IrAlF6 (space group R-3, rhombohedral) / mBEEF / cell volume per atom 12 A^3/atom
Hf2RuPt3Si4 (space group P-4m2, tetragonal), at p = 15 GPa / PBEsol / cell volume per atom 15 A^3/atom
Ga2SiO5 (space group Pnma, orthorhombic), at p = 3 GPa / PBEsol / cell volume per atom 11 A^3/atom
CoFeAl (space group I4mm) / EAM (force field) / cell volume per atom 13 A^3/atom
NbRh5 (space group Cmmm) / r2SCAN / cell volume per atom 14 A^3/atom
KCO2H (space group Cmcm, orthorhombic) / PET-OMat-S (machine-learned potential) / cell volume per atom 15 A^3/atom
Ti5Co2 (space group C2/c) / PET-OMat-S (machine-learned potential) / cell volume per atom 15 A^3/atom
ordered Ba0.25Sr0.25Ca0.5Se2 (space group P422, tetragonal) / HSE06 / cell volume per atom 27 A^3/atom
CrAu5 (space group Cmmm, orthorhombic), uniaxial [010] strain of -3.6% / PET-OMat-S (machine-learned potential) / cell volume per atom 17 A^3/atom
PbZnSe2 (space group C2/m, monoclinic) / r2SCAN / cell volume per atom 24 A^3/atom
IrCr2SbO8 (space group Cmmm, orthorhombic), uniaxial [001] strain of -1.5% / CHGNet 0.3.0 (machine-learned potential) / cell volume per atom 11 A^3/atom
Ti2Ta5 (space group R-3m, rhombohedral), uniaxial [11-20] strain of +1% / EAM (force field) / cell volume per atom 18 A^3/atom